| Crystal | Functional | Remark | Adsorption energy referenced to the isolated gas-phase atom (negative if bound) [eV] |
|---|---|---|---|
| isolated Ni adatom on single-layer WS2 | PBEsol | the same calculation in r2SCAN+rVV10 missed its lab check on metal adatoms | -3.805 |
| isolated Ag adatom on Cu(100) under 3% biaxial tensile strain | r²SCAN+rVV10 | this method missed its lab check on metal adatoms | -2.878 |
| a single Zn adatom on Al(110) | r²SCAN+rVV10 | this method missed its lab check on metal adatoms | -1.615 |
| isolated Ta adatom on monolayer WSe2 under 1.5% biaxial tensile strain | rev-vdW-DF2 | the same calculation in r2SCAN+rVV10 missed its lab check on metal adatoms; a closer site of lower spin may have been missed; the adatom is metastable, as it's lower once it enters or rearranges the surface | -1.903 |
| Fe_1 on Ta(110) | PBEsol | the same calculation in r2SCAN+rVV10 missed its lab check on metal adatoms; functionals disagree on its spin | -5.123 |
| a single In adatom on Ir(100) | r²SCAN+rVV10 | this method missed its lab check on metal adatoms | -4.598 |
| Na_1 on Mo(110) | RPBE | the same calculation in r2SCAN+rVV10 missed its lab check on metal adatoms | -1.843 |